formula, system, theory, remark, result
β-Ga2O3:Sn (C2/m) with [Sn] = 3.2×10²¹ cm⁻³ (8.33% of the Ga sites), "periodic array of neutral dopants, site beside 6 O, at the undoped r2SCAN lattice, site symmetry m", r2SCAN meta-GGA, not checked against measurements, mean bond distance between the tin atom and its first neighbours 2.076 Å; smallest interatomic separation between Sn and its nearest neighbors (NN) 2.034 Å; longest first-neighbour distance around the tin atom 2.125 Å; displacement Δr of Sn relative to the host lattice site 0.05 Å; mean undoped-host bond length at the substitution site 1.998 Å; mean Δa/a_0 (free cell) 1.342 %
"Sn-doped ZnO (P63mc, 2.78% of Zn sites substituted, 1.2×10²¹ cm⁻³)", "neutral dopants in a periodic supercell, lattice constants fixed at the undoped r2SCAN values, 3m site symmetry", r2SCAN meta-GGA, not checked against measurements, mean bond distance between the tin atom and its first neighbours 2.149 Å; smallest interatomic separation between Sn and its nearest neighbors (NN) 2.125 Å; longest first-neighbour distance around the tin atom 2.220 Å; displacement Δr of Sn relative to the host lattice site 0.10 Å; mean undoped-host bond length at the substitution site 1.973 Å
Fd-3m germanium host with tin impurities at 3.12% occupancy of the Ge site (1.4×10²¹ cm⁻³), "neutral dopants in a periodic supercell, lattice constants fixed at the undoped r2SCAN values, -43m site symmetry", r2SCAN meta-GGA, not checked against measurements, mean bond distance between the tin atom and its first neighbours 2.585 Å; displacement Δr of Sn relative to the host lattice site 0.00 Å; mean undoped-host bond length at the substitution site 2.458 Å
tin-doped InP (F-43m) with a dopant concentration of 6.1×10²⁰ atoms/cm³ (3.12% of the indium replaced), "periodically repeated neutral dopants, r2SCAN+rVV10 lattice constants of the pristine host, site symmetry -43m", r2SCAN meta-GGA, not checked against measurements, mean bond distance between the tin atom and its first neighbours 2.575 Å; displacement Δr of Sn relative to the host lattice site 0.00 Å; mean undoped-host bond length at the substitution site 2.549 Å
rhombohedral (R3m) InGaZnO4 in which 6.25% of the Ga is replaced by Sn ([Sn] = 7.7×10²⁰ cm⁻³), "crystal with Ga and Zn in separate layers, periodic array of neutral dopants, at the undoped r2SCAN lattice, site symmetry 3m", r2SCAN meta-GGA, not checked against measurements, mean bond distance between the tin atom and its first neighbours 2.011 Å; smallest interatomic separation between Sn and its nearest neighbors (NN) 1.999 Å; longest first-neighbour distance around the tin atom 2.039 Å; displacement Δr of Sn relative to the host lattice site 0.02 Å; mean undoped-host bond length at the substitution site 1.932 Å
tin-doped SiGe (F-43m) with a dopant concentration of 8.7×10²⁰ atoms/cm³ (3.7% of the germanium replaced), "long-range-ordered alloy, periodic impurities in the neutral charge state, lattice vectors from r2SCAN before doping, defect point group -43m", r2SCAN meta-GGA, not checked against measurements, mean bond distance between the tin atom and its first neighbours 2.522 Å; displacement Δr of Sn relative to the host lattice site 0.00 Å; mean undoped-host bond length at the substitution site 2.402 Å
tin-doped InP (F-43m) with a dopant concentration of 3.1×10²⁰ atoms/cm³ (1.56% of the indium replaced), "periodically repeated neutral dopants, r2SCAN+rVV10 lattice constants of the pristine host, site symmetry -43m", r2SCAN meta-GGA, not checked against measurements, mean bond distance between the tin atom and its first neighbours 2.560 Å; displacement Δr of Sn relative to the host lattice site 0.00 Å; mean undoped-host bond length at the substitution site 2.549 Å
"Sn-doped GaN (P63mc, 2.78% of Ga sites substituted, 1.2×10²¹ cm⁻³)", "neutral dopants in a periodic supercell, lattice constants fixed at the undoped r2SCAN values, 3m site symmetry", r2SCAN meta-GGA, not checked against measurements, mean bond distance between the tin atom and its first neighbours 2.059 Å; smallest interatomic separation between Sn and its nearest neighbors (NN) 2.055 Å; longest first-neighbour distance around the tin atom 2.071 Å; displacement Δr of Sn relative to the host lattice site 0.00 Å; mean undoped-host bond length at the substitution site 1.948 Å